{"formula": "CuBe2GaTe4", "sg": "I-42m", "case": "(102) surface", "xc": "r²SCAN+rVV10", "ionization energy [eV]": 5.12}
{"formula": "Ti2Nb2SiC3", "sg": "P63/mmc", "xc": "r2SCAN", "magnetic moment [μB per atom]": 0.00}
{"formula": "PbMgI4", "sg": "P2/m", "xc": "HSE06+D3", "calculated least direct gap [eV]": 3.66, "calculated band gap with spin-orbit coupling [eV]": 2.56, "density [g/cm³]": 5.63, "energy above competing phases [meV/atom]": 20}
{"formula": "Bi2La2Ca", "sg": "I4/mmm, tetragonal", "xc": "r2SCAN", "density [g/cm³]": 6.94, "energy above competing phases [meV/atom]": 35, "cohesive energy [eV/atom]": 3.95, "states at Fermi level [per eV per atom]": 0.56}
{"formula": "AlCu8Si2", "sg": "Immm, orthorhombic", "case": "(100) surface", "xc": "r2SCAN", "work function [eV]": 4.75}
{"formula": "EuLa8Ba3F32", "sg": "P1, triclinic", "xc": "PBE0", "formation energy [eV per atom]": -4.28}
{"formula": "La2MgAl3", "sg": "R-3m", "case": "(21-31) surface", "xc": "r²SCAN+rVV10", "surface energy [J/m²]": 1.24}
{"formula": "α-GaAgO2", "sg": "R-3m, rhombohedral", "xc": "the study of doping limits (r²SCAN, against HSE06's band edges)", "n-type doping limit below the conduction-band bottom [eV]": -0.216, "p-type doping limit above the valence-band top [eV]": -0.46}